DFT results

Co₅Ru₄ (space group I4/mmm, No. 139) by r2SCAN meta-GGA => density of electronic states g(E) within roughly 0.2 eV on either side of the Fermi level 0.872 states/eV per atom, near-E_F spin polarization -18.96 %, modulus of rigidity (Hill average) 114.0 GPa, E_Hill 292.7 GPa, elastic modulus C11 420.7 GPa, elastic modulus C12 73.56 GPa
ZrSeTe (space group I2₁2₁2₁, No. 24) by HSE06 hybrid DFT => theoretical energy gap 1.73 eV
Hf₅Al₁₅La₃O₃₇ (space group Cc, No. 9) by r²SCAN+D3(BJ) (remark: doubtful: the cell isn't fully relaxed) => enthalpy of formation -3.38 eV/atom
NiPdGe₂ (space group P2₁/m, No. 11), at p = 6 GPa by BEEF-vdW => density of electronic states g(E) within roughly 0.2 eV on either side of the Fermi level 0.338 states/eV per atom
Cd₄Mg₂Se₅S (space group P1, No. 1), keeping the Mg₂Hg₄Se₅S lattice by r2SCAN meta-GGA => m_e* 0.15 m_0
Cd2Al2Se3Te2 (space group P-3m1), -1.5% biaxial strain in the (0001) plane by rev-vdW-DF2 => E_strained − E_unstrained 3.845 meV atom⁻¹, average in-plane normal stress (+ tensile, − compressive) -1.438 GPa
MoCu₂Cl₆ (space group R3̄, No. 148) by r²SCAN+rVV10 => net magnetic moment μ 0.22 μB per atom
3R-CaSi₂ by r2SCAN meta-GGA => bulk modulus K 67 GPa
GaMnPdBa (space group R3m, No. 160) by SevenNet-0 (machine-learned potential) => modulus of rigidity (Hill average) 16.85 GPa, E_Hill 45.29 GPa, elastic modulus C11 96.87 GPa, elastic modulus C12 50.66 GPa, elastic modulus C13 26.91 GPa, elastic modulus C33 57.85 GPa
HfSi₂O₆ (space group C222, No. 21), at p = 5 GPa by r2SCAN meta-GGA => atomic volume 16.1 Å3/atom
Ca3Y (space group Cmmm) by r2SCAN meta-GGA => density of electronic states g(E) within roughly 0.2 eV on either side of the Fermi level 1.677 states/eV per atom, average electron speed at the Fermi level 1.891 10⁵ m/s
C20H17ClN2O4 (space group P1) by DD-PBE0 => theoretical energy gap 5.38 eV
Ni₇FeB₄ (space group Cmm2, No. 35) by HSE06 hybrid DFT (remark: doubtful; without LO-TO splitting) => highest optical phonon frequency at Γ 531 1/cm
AuNi₂ (space group P3̄m1, No. 164) by r2SCAN meta-GGA => density of electronic states g(E) within roughly 0.2 eV on either side of the Fermi level 0.962 states/eV per atom, average electron speed at the Fermi level 3.378 10⁵ m/s, near-E_F spin polarization -68.65 %, modulus of rigidity (Hill average) 55.21 GPa, E_Hill 150.2 GPa, elastic modulus C11 266.7 GPa
Ag₆Au₂Mn (space group P1̄, No. 2), uniaxially strained by -2% along [100] by v2-sregTM => net magnetic moment μ 0.47 μB per atom
TcBa₂Se₄ (space group I4/mmm, No. 139), under biaxial strain of +2.4% in the (100) plane, other dimensions fixed by r2SCAN meta-GGA => avg. NN distance r_NN 2.784 Å, shortest Tc nearest-neighbour distance 2.423 Å, maximum distance from Tc to its first-shell neighbors 2.751 Å
Ga₇InTe₂Se₆ (space group P3m1, No. 156), under biaxial strain of +2.4% in the (0001) plane, other dimensions fixed by r²SCAN+D3(BJ) => theoretical energy gap 0.36 eV
Zr₃GeP (space group Cmcm, No. 63) by DFT-LDA => atomic volume 19.0 Å3/atom
Ru₅Mo (space group Cmmm, No. 65) by r2SCAN meta-GGA => maximum distance from Ru to its first-shell neighbors 2.725 Å
CSi₇ (space group R3̄m, No. 166) by WC => enthalpy of formation 0.43 eV/atom
Ba4Hf3TiO11 (space group P4mm) by r2SCAN meta-GGA => atomic volume 15.0 Å3/atom
In₇Te (space group Fm3̄m, No. 225) by HSE12s+SOC => theoretical energy gap 0.00 eV
InAlGa₂Cu₄Pd₄Zr₄ (space group I4̄2m, No. 121) by r2SCAN meta-GGA => enthalpy of formation -0.57 eV/atom
MgSr₃O (space group Pm3̄m, No. 221) by DFT (PBEsol) (remark: without LO-TO splitting) => highest optical phonon frequency at Γ 196 1/cm
ZrCoNiZn (space group F222) by PET-OMat-S (machine-learned potential) (remark: doubtful: it relaxed to a cell whose proportions differ from the given one's by over 8%) => bulk modulus K 142 GPa
PtTeSe (space group P3̄m1, No. 164) by vdW-DF-cx (remark: doubtful: it includes the strain energy of another functional's geometry) => enthalpy of formation -0.35 eV/atom
SiH₈ (space group I4̄m2, No. 119), at p = 2 GPa by DFT-LDA => m_e* 0.50 m_0
Pt₂VHfSe₈ (space group P2/m, No. 10), FM ordering by DFT-LDA => net magnetic moment μ 0.09 μB per atom
Ni3AgPb2Bi (space group Cm) by MACE-MPA-0 (machine-learned potential) => modulus of rigidity (Hill average) 24.79 GPa, E_Hill 66.85 GPa, ν_VRH 0.348, v_L (polycrystal) 3.112 km s⁻¹, polycrystalline shear wave velocity 1.501 km s⁻¹, Debye temperature from elastic constants 186.4 K
NiCoCaGe₂ (space group I4̄m2, No. 119), -1% equibiaxial strain in (001) by HSEsol => theoretical energy gap 0.00 eV
Ba2CoCuN (space group P4/mmm) by DFT (PBEsol) => lowest zone-centre optic mode frequency (negative when imaginary) 40.34 1/cm
Ni₇Ge (space group P6̄m2, No. 187), +1.2% equibiaxial strain in (0001) by HSE06 hybrid DFT => atomic volume 11.8 Å3/atom